Formula  Case  Method  Remark  Energy of the initial state relative to the neutral passivated site alone and H2O in the gas [eV]  Energy of the transition state relative to the neutral passivated site alone and H2O in the gas [eV]  Energy of the final state relative to the neutral passivated site alone and H2O in the gas [eV]
near-interface Si dangling bond with three O neighbours in SiO2/Si(001) (model 3)  3.6 Å into the amorphous SiO2 from interface 2, total charge 0, reaction: Si-H + H2O → Si-OH + H2  RPBE  one path at one site in one model; not checked against measurements  0.26  1.68  -0.40